HSE predicts that BeF2 (No. 194) has a calculated bandgap energy of 10.05 eV. r2SCAN+rVV10 gives Ag3SbTe3 (No. 161) a V/N of 28.5 Å³/atom. HSEsol gives LuCuMgS3 (No. 63) a magnetization M of 0.00 Bohr magnetons per atom. r2SCAN linear response, mean field gives SrMnIrO6 (No. 163) (transition: Néel) a T_N^MFA (linear response) of 516 K. GGA-PBE predicts that YScSeS (R3m) has a magnetization M of 0.00 Bohr magnetons per atom. r2SCAN+U gives VOF (No. 14) a formation energy from the elements of -2.83 eV per atom. HSE predicts that Cs2LiAgH4 (No. 216) has a calculated direct band gap of 4.07 eV and a density of 4.12 g/cm^3. r2SCAN+rVV10 predicts that AgS2Cl6 (No. 2) has a V/N of 25.1 Å³/atom. r²SCAN gives Gd8O5N4H2 (No. 166) a formation energy from the elements of -2.42 eV per atom. HSE predicts that KLiBi2Te4 (R-3m) has a calculated direct band gap of 1.71 eV, a density of 6.12 g/cm^3 and an energy relative to competing phases of 14 meV/atom. r²SCAN predicts that MgTa2S4 (No. 12) has a modulus of rigidity of 54 GPa and a Young's modulus E of 135 GPa. GGA-PBE gives Rb3TlSi2F12 (No. 115) a formation energy from the elements of -3.02 eV per atom.